(101) surface of α-cristobalite SiO$_{2}$ with 4.9 chlorine atoms per square nanometer, etch step (*O)SiCl3 + Cl2(g) → *OCl + SiCl4(g) (Cl2 breaking the last Si-O back bond; once the site has reacted with 2 HCl), periodic slab with a lateral area of 1.63 nm²
functional: transition-state theory on HSE06-D3(BJ)//r2SCAN+rVV10
remark: r2SCAN+rVV10 missed its lab check on barriers; a lower path may exist
log₁₀ of the barrier-crossing rate (s⁻¹ per free site) from the gas phase at 25 °C and 1 Torr: -44.5
log₁₀ of the barrier-crossing rate (s⁻¹ per free site) from the gas phase at 250 °C and 1 Torr: -24.5
log₁₀ of the barrier-crossing rate (s⁻¹ per free site) from the gas phase at 600 °C and 1 Torr: -13.7
log10(k/s⁻¹) for barrier crossing from the adsorbed state at 25 °C: -39.4
log10(k/s⁻¹) for barrier crossing from the adsorbed state at 250 °C: -17.6
log10(k/s⁻¹) for barrier crossing from the adsorbed state at 600 °C: -6.0

H-terminated Ge(110) (one H per surface Ge atom), etch step (*Ge)(*GeH)2Ge(NH2) + HF(g) → (*Ge)(*GeH)GeF(NH2) + *GeH2 (HF breaking the Ge-Ge chain bond), periodic slab with a lateral area of 1.36 nm²
functional: transition-state theory on HSE06-D3(BJ)//r2SCAN+rVV10 with a ωB97M-V cluster correction
remark: r2SCAN+rVV10 missed its lab check on barriers
log₁₀ of the barrier-crossing rate (s⁻¹ per free site) from the gas phase at 25 °C and 1 Torr: -29.2
log₁₀ of the barrier-crossing rate (s⁻¹ per free site) from the gas phase at 250 °C and 1 Torr: -15.6
log₁₀ of the barrier-crossing rate (s⁻¹ per free site) from the gas phase at 600 °C and 1 Torr: -8.2
log10(k/s⁻¹) for barrier crossing from the adsorbed state at 25 °C: -27.8
log10(k/s⁻¹) for barrier crossing from the adsorbed state at 250 °C: -10.4
log10(k/s⁻¹) for barrier crossing from the adsorbed state at 600 °C: -1.1

otherwise Cl-covered Si(001)-2×1, reaction Si3H8(g) → Si3H7* + H* (dissociative adsorption) at the two atoms of one dimer (bare Si and bare Si), 2.36 nm² cell
functional: transition-state theory on HSE06-D3(BJ)//r2SCAN+rVV10
remark: r2SCAN+rVV10 missed its lab check on barriers
log10 of the barrier-crossing rate in s⁻¹ per vacant site from the gas phase at 400 °C and 1 Torr: 4.6
log10 of the barrier-crossing rate in s⁻¹ per vacant site from the gas phase at 600 °C and 1 Torr: 3.7
log10 of the barrier-crossing rate in s⁻¹ per vacant site from the gas phase at 800 °C and 1 Torr: 3.1
log10 of the barrier-crossing rate in s⁻¹ per vacant site from the gas phase at 1000 °C and 1 Torr: 2.8
log10(k/s⁻¹) from the adsorbed state at 400 °C: 10.5
log10(k/s⁻¹) from the adsorbed state at 600 °C: 10.9